Calculated properties

r²SCAN ΔSCF predicts that a Hf atom (bonded to 4 O at 1.96 to 2.47 Å, 1 Cl at 2.95 Å, 1 Al at 2.99 Å and 1 Ti at 3.24 Å; bonded to the added Cl; 2.6 Å into the monoclinic HfO2(001) from the electrode's outer plane) at Cl on O's site (2.2 Å into the monoclinic HfO2(001) from the electrode's outer plane) in a stack of monoclinic HfO2(001) between Ti3AlC(001) electrodes (remark: atoms' shifts narrowly missed their lab check; one small model of the interface; the stack's own moments are left out; a final state screened by an electron from the metal, up to 1 eV under the poorly screened one; the oxide's binding energies are probably too high) has a difference of the Hf 4f binding energy from that of gaseous HfF4 (the solid's counted from the Fermi level, and the gas's from the vacuum level) of -8.99 eV.
LAK ΔSCF on r²SCAN geometries predicts that a Hf atom (bonded to 1 N at 2.01 Å and 6 O at 2.10 to 2.38 Å; bonded to the added N; 2.9 Å into the orthorhombic Hf0.5Zr0.5O2 from the electrode's outer plane that the polarization points towards) at N on O's site (4.0 Å into the orthorhombic Hf0.5Zr0.5O2 from the electrode's outer plane that the polarization points towards) in a stack of orthorhombic Hf₀.₅Zr₀.₅O₂ slab between the (111) surfaces of two TiN electrodes, with a further 5.6 O atoms per square nanometre (remark: atoms' shifts narrowly missed their lab check; one small model of the interface; the oxide has a head-to-head domain wall; a final state screened by an electron from the metal, up to 1 eV under the poorly screened one; the oxide's binding energies are probably too high) has a difference of the Hf 4f binding energy from that of gaseous HfF4 (the solid's counted from the Fermi level, and the gas's from the vacuum level) of -8.08 eV.
LAK ΔSCF on r²SCAN geometries gives a Hf atom (bonded to 4 O at 1.95 to 2.06 Å and 1 Cl at 2.35 Å; bonded to the added Cl; 3.5 Å into the amorphous HfO2 from the electrode's outer plane) at Cl on O's site (2.4 Å into the amorphous HfO2 from the electrode's outer plane) in a stack of amorphous HfO2 and amorphous SiO2 between TiN(001) electrodes with 1.7 more O per nm² (remark: atoms' shifts narrowly missed their lab check; one small model of the interface; the stack has a lower, rebuilt form; includes a wider rearrangement of the stack; a final state screened by an electron from the metal, up to 1 eV under the poorly screened one; the oxide's binding energies are probably too high) a difference of the Hf 4f binding energy from that of gaseous HfF4 (the solid's counted from the Fermi level, and the gas's from the vacuum level) of -8.32 eV.